orthorhombic BaSrAl₄ (space group Imm2) was studied in DFT (r2SCAN) (remark: doubtful), where its electron-phonon coupling parameter equals 0.125 and its electron mean free path at 300 K equals 23.00 nm.

orthorhombic Cd₂HgZnSe₃S (space group Pmm2) was studied in DFT (r2SCAN), where its calculated direct gap E_g,dir equals 0.646 eV.

FeSeS (space group Pmn21) (+0.75% shear strain between [010] and [001]) was studied in SOGGA, where its calculated direct gap E_g,dir equals 1.076 eV.

tetragonal ScHf₂NbO₈ (space group I4̄) was studied in MACE-MPA-0 (machine-learned potential), where its elastic stiffness coefficient c11 equals 373.9 GPa, its elastic stiffness coefficient c12 equals 133.0 GPa, its elastic stiffness coefficient c13 equals 79.98 GPa, its elastic stiffness coefficient c33 equals 292.5 GPa and its elastic stiffness coefficient c44 equals 16.79 GPa.

Within DFT (LDA), rock-salt HfN (space group Fm-3m) (-1% biaxial strain in the (111) plane) is found to have a density of states within about 0.2 eV of the Fermi energy of 0.288 states/eV per atom, an average Fermi velocity of 11.24 10⁵ m/s, a ΔE vs. the undeformed cell of 3.857 meV atom⁻¹ and a mean in-plane stress σ_∥ (positive = tensile) of -5.168 GPa.

cubic TaZrMn₄ (space group F4̄3m) (lattice fixed to that of HfZrMn₄) was studied in hybrid DFT (HSE06) (remark: doubtful), where its frequency of the lowest Γ-point optical mode (negative values denote imaginary frequencies) equals 91.17 cm-1.

Within TM, orthorhombic SrTi₂N₃ (space group Immm) is found to have a V/N of 12.5 A^3/atom.

Within SCAN+rVV10, hexagonal HfCuSn (space group P6₃mc) (-1% strain applied along the [11̄00] axis) is found to have a density of states within about 0.2 eV of the Fermi energy of 0.355 states/eV per atom.

cubic CsRbSe (space group F4̄3m) was studied in DFT-PBEsol (remark: without LO-TO splitting), where its highest phonon wavenumber at q = 0 (without LO–TO splitting) equals 94 cm-1.

Within LC-ωPBE, Cd3ZnS3Te (space group R3m) is found to have a V/N of 25.1 A^3/atom.

Sr3Ca3CoCu2Al3 (space group Cm) was studied in PET-OMat-S (machine-learned potential), where its frequency of the lowest Γ-point optical mode (negative values denote imaginary frequencies) equals 67.01 cm-1.

Within DFT-PBEsol, cubic Mg₃HgO₄ (space group P4̄3m) is found to have a frequency of the lowest Γ-point optical mode (negative values denote imaginary frequencies) of 92.67 cm-1 and a Δn (n_e − n_o) of 0.000.